{"compound": "Fe3Ir5", "space_group": "Cmmm", "system": "temperature: 1600", "method": "PET-OMat corrected by r²SCAN, by classical dynamics", "average coefficient of linear thermal expansion between 300 K and 1600 K from MD simulations using a DFT-corrected machine-learning potential [ppm/°C]": 9.6}